DFT results

* bare monoclinic HfO2(001), ordered monolayer of the phosphonic acid C6H2F5O3P (R-PO(OH)2 → RPO3H* + H*, R = pentafluorophenyl, H* on a surface anion), 2.53 molecules per nm², 2 per cell: rev-vdW-DF2 (remark: protons moved, so the layer isn't quite the equation's product; includes a rearrangement of the surface) mean number of bonds to the surface 4 per molecule, mean bond length from the molecule's O to the surface's Hf 2.26 Å
* clean wurtzite ZnO(10-10) slab, ordered monolayer of the thiol C7H8S (R-SH → RS* + H*, R = benzyl, H* on a surface anion), 2.98 molecules per nm², 1 per cell: rev-vdW-DF2 mean number of bonds to the surface 2 per molecule, mean bond length from the molecule's S to the surface's Zn 2.40 Å
* bare Ag(111), ordered monolayer of the thiol C7H8S (R-SH → RS* + ½ H2, R = benzyl), 4.63 molecules per nm², 2 per cell: rev-vdW-DF2 (remark: without the metal adatoms that real thiolates bind) mean number of bonds to the surface 3 per molecule, mean bond length from the molecule's S to the surface's Ag 2.67 Å
* clean Ta-terminated θ-TaN(0001), ordered monolayer of the phosphonic acid C6H7O3P (R-PO(OH)2 → RPO3H* + ½ H2, R = phenyl), 3.84 molecules per nm², 2 per cell: rev-vdW-DF2 (remark: not every molecule is bonded to the surface; a ring has leant over, and binds through its carbons; a proton has passed between the heads, so the equation gives their average form) mean number of bonds to the surface 6 per molecule, mean bond length from the molecule's O to the surface's Ta 2.00 Å, mean bond length from the molecule's C to the surface's Ta 2.43 Å
* anatase-type TiO2 with a clean exposed (101) plane, ordered monolayer of the thiol C7H8S (R-SH → RS* + H*, R = benzyl, H* on a surface anion), 3.45 molecules per nm², 2 per cell: rev-vdW-DF2 (remark: protons moved, so the layer isn't quite the equation's product) mean number of bonds to the surface 1 per molecule, mean bond length from the molecule's S to the surface's Ti 2.77 Å
* 4H-SiC(0001), with one OH on each top Si atom, ordered monolayer of the silanetriol C7H10O3Si (O-H* + R-Si(OH)3 → O-Si(OH)2R* + H2O, R = benzyl), 4.88 molecules per nm², 2 per cell: rev-vdW-DF2 (remark: on the hexagonally stacked one of this polytype's two terraces; the silanes aren't cross-linked) mean number of bonds to the surface 1 per molecule, mean bond length from the molecule's Si to the surface's O 1.67 Å
* pristine Ir(111), ordered monolayer of the phosphonic acid C12H11O3P (R-PO(OH)2 → RPO3H* + ½ H2, R = biphenyl-4-yl), 4.49 molecules per nm², 2 per cell: rev-vdW-DF2 mean number of bonds to the surface 2 per molecule, mean bond length from the molecule's O to the surface's Ir 2.18 Å